Simulation summary

At the DFT (PBE) level, the neutral C vacancy (next to 3 C and 1 Ge) in C7Ge (#215) (supercell of 64 atoms) (remark: doubtful: the moment doesn't fit the electron count, so bands are partly filled on this k-mesh) shows a total magnetic moment per cell of 0.667 μ_B and a maximum local spin moment of 0.031 μ_B.
At the r2SCAN meta-GGA level, the neutral F vacancy in cadmium platinum fluoride (CdPtF6) (#148) (supercell of 32 atoms) shows a total magnetic moment per cell of 1 μ_B and a maximum local spin moment of 0.458 μ_B.
At the DFT (PBEsol) level, a neutral Gd self-interstitial in gadolinium oxyfluoride (#166) (supercell of 24 atoms) shows a total magnetic moment per cell of 64 μ_B and a maximum local spin moment of 7.203 μ_B.
At the DFT-LDA level, Bi substituting for Mo in WMoTe4 (P-3m1) (25% Bi) (remark: doubtful) shows a total magnetic moment per cell of 0.000 μ_B and a maximum local spin moment of 0.000 μ_B.
At the DFT (PBE) level, the neutral P vacancy in zinc-blende aluminum phosphide (#216) (supercell of 54 atoms) (remark: doubtful: the moment doesn't fit the electron count, so bands are partly filled on this k-mesh) shows a total magnetic moment per cell of 0.750 μ_B and a maximum local spin moment of 0.035 μ_B.
According to DFT (PBEsol), Cd on the Ga site (4-fold site) in gallium aluminum oxide (GaAlO3) (#8) (1 out of 6) has a total magnetic moment per cell of 1 μ_B and a maximum local spin moment of 0.186 μ_B.
At the DFT (PBEsol) level, C substituting for N (site 6 of 8) in GeSi5N8 (Pm) (1 in 16) shows a total magnetic moment per cell of 1 μ_B and a maximum local spin moment of 0.341 μ_B.
At the r2SCAN meta-GGA level, N substituting for O (site 4 of 4) in SnSi3O8 (P2/m) (6.25% N) shows a total magnetic moment per cell of 1 μ_B and a maximum local spin moment of 0.592 μ_B.